At the r²SCAN-D4/SMD//B3LYP-D4 with no outer waters level, the aqueous conversion of [Co(C4H4O5)(H2O)3] (octahedral, quartet, ligand bound by 1 alcohol OH and 2 carboxyl O, protonated at coordinated alcohol O) to [Co(C4H4O5)(H2O)5] (octahedral, quartet, ligand bound by 1 carboxyl O, protonated at alcohol O) (balanced by liquid water; ligand, in any protonation state: L-malate) (remark: not checked against measurements) shows a standard-state Gibbs free energy change (25 °C) of 4.6 kJ mol⁻¹.